Simulation summary

compound, space group, case, method, remark, E_f [eV]
SnPt2S2Se4, P3m1, "neutral vacant selenium site (Va_{Se}) (site 2 of 4), relative to the pure elements, supercell of 36 atoms", PET-MAD-S 1.6+D3(BJ) (machine-learned potential), -, 2.72
Pb2AlTaO6, Fm-3m, "neutral oxygen self-interstitial (O_{i}), relative to the pure elements, supercell of 30 atoms", r²SCAN, -, 2.05
CdZn5S5Se, R3, "neutral O interstitial, 24-atom cell, from the pure elements", AM05, doubtful: it includes the strain energy of another functional's geometry, 0.12
PbTe2, Pa-3, "neutral vacant tellurium site (Va_{Te}), Pb-rich limit, 24-atom supercell", HSE, doubtful: it includes the strain energy of another functional's geometry, 0.48
TaPd9Sb2, P4/mmm, "neutral tantalum antisite on the antimony site (Ta_{Sb}), relative to the pure elements, supercell of 24 atoms", GGA-PBEsol, -, 0.09
Ti2MoAl, P4/mmm, "neutral aluminum antisite on the titanium site (Al_{Ti}), relative to the pure elements, supercell of 32 atoms", r²SCAN, -, 0.44
Mg2Ir2Ga, P4/mbm, "neutral vacant gallium site (Va_{Ga}), relative to the pure elements, supercell of 40 atoms", PET-OMAD-S (machine-learned potential), -, 3.33
Hf4ZrTiN6, P3, "neutral N interstitial, 36-atom cell, from the pure elements", GGA-PBEsol, -, 2.77